Simulation summary

Crystal; Space group; Method; Result
CuPd4Pt3; C2/m; DFT-r2SCAN; "spontaneous magnetization 0.21 T; spin polarisation at the Fermi level -33 %"
CeS6Tl3Y2; C2/m; r2SCAN+rVV10; spontaneous magnetization 0.037 T
B2Cs2O7Pu; C2/c; DFT-r2SCAN; spontaneous magnetization 0.11 T
ordered Mg0.5Zn0.5Ni; Fm-3m; DFT-r2SCAN; "spontaneous magnetization 0.087 T; spin polarisation at the Fermi level 36 %"
Co2MnMo; P4/mmm; DFT-r2SCAN; "spontaneous magnetization 1.56 T; spin polarisation at the Fermi level 71 %"
As2MnNiSr; I-4m2; DFT-r2SCAN; "spontaneous magnetization 0.36 T; spin polarisation at the Fermi level 72 %"
Rb2PuF6; P-3m1; DFT-r2SCAN; spontaneous magnetization 0.28 T
AsCl6NiRb; P312; r2SCAN+U+rVV10; spontaneous magnetization 0.092 T
Y5Ir2Te2; Cmce; r2SCAN+rVV10; "spontaneous magnetization 0.050 T; spin polarisation at the Fermi level 16 %"
Ba2O4Pa; Pbam; DFT-r2SCAN; "spontaneous magnetization 0.089 T; spin polarisation at the Fermi level 100 %"
CrNi2Pt; P4/mmm; DFT-r2SCAN; "spontaneous magnetization 0.52 T; spin polarisation at the Fermi level 85 %"
CoI10Y6; P-1; r2SCAN+rVV10; spontaneous magnetization 0.019 T
F6KW; P-1; r2SCAN+U; spontaneous magnetization 0.098 T
Cu2F6In; C2/m; DFT-r2SCAN; "spontaneous magnetization 0.10 T; spin polarisation at the Fermi level -100 %"
CaCe3Rb3Se8; R-3m; r2SCAN+rVV10; "spontaneous magnetization 0.023 T; spin polarisation at the Fermi level 100 %"
BiCa8In2; C2/m; DFT-r2SCAN; "spontaneous magnetization 0.039 T; spin polarisation at the Fermi level 25 %"